DFT results

[r2SCAN+rVV10] trigonal Mo2S2SeTe [P3m1], neutral interstitial Te, 24-atom supercell (remark: doubtful: the cells may differ in a second way, such as a distortion that only some of them made, so their differences needn't come from the stated change): computed electronic gap between occupied and empty levels = 0.000 eV
[optB88-vdW] trigonal Mo4SSe3Te4 [P3m1]: computed electronic gap between occupied and empty levels = 0.121 eV
[HSE06@PBE] monoclinic Hf2N2O [C2/m], neutral Hf-site vacancy (next to 4 N and 3 O), 30-atom supercell: computed electronic gap between occupied and empty levels = 1.406 eV, total spin moment per cell = 2 μ_B, maximum site-projected spin moment = 0.254 μ_B
[mBJ] monoclinic MgSnO2 [Pm], In substituting for Sn (site 2 of 3), 1/6 substitution: computed electronic gap between occupied and empty levels = 0.941 eV
[PBE0@PBE] Bi2InSbTe6, neutral Te-site vacancy (next to 1 Bi and 2 Sb) in a sheet, 20-atom supercell: computed electronic gap between occupied and empty levels = 0.923 eV
[LDA] Cu2ZnSnSe4 [I-42m], neutral Cu-on-Sn antisite, 32-atom cell: computed electronic gap between occupied and empty levels = 0.000 eV
[GGA-PBEsol] hexagonal KHgAs [P6_3/mmc], Sn substituting for As, doped with 12.5% tin (remark: doubtful: the moment doesn't fit the electron count, so bands are partly filled on this k-mesh): computed electronic gap between occupied and empty levels = 0.000 eV
[HSE06@PBE] soda niter (sodium nitrate), F substituting for O, doped with 16.7% fluorine: computed electronic gap between occupied and empty levels = 2.768 eV, total spin moment per cell = 1 μ_B, maximum site-projected spin moment = 0.189 μ_B
[WC] tetragonal ordered InAs0.5Sb0.5 [P-4m2], Sn substituting for In (next to 4 As), doped with 25% tin: computed electronic gap between occupied and empty levels = 0.000 eV
[PW91] monoclinic SrLa2S2Se2 [Cc], P substituting for S (site 1 of 2), doped with 25% phosphorus: computed electronic gap between occupied and empty levels = 0.000 eV
[LDA] hexagonal WSSe [P-6m2], Nb substituting for W (next to 6 S), 1/8 substitution: computed electronic gap between occupied and empty levels = 0.000 eV
[GGA-PBEsol] CdHg2S3 [P3m1], In substituting for Hg (site 1 of 2), 1 in 8: computed electronic gap between occupied and empty levels = 0.000 eV
[r²SCAN] In3As2Sb [Pm], Te substituting for Sb (site 1 of 2), 1 in 4: computed electronic gap between occupied and empty levels = 0.000 eV
[GGA-PBE] Cu2O [Pn-3m], P substituting for O, 1 in 8: computed electronic gap between occupied and empty levels = 0.000 eV
[rVV10] Pb2Bi2Te5 [P-3m1], Ga substituting for Pb, 25% Ga: computed electronic gap between occupied and empty levels = 0.000 eV
[LDA] W4S7Se [P3m1], neutral W vacancy (site 1 of 4), 48-atom cell: computed electronic gap between occupied and empty levels = 0.000 eV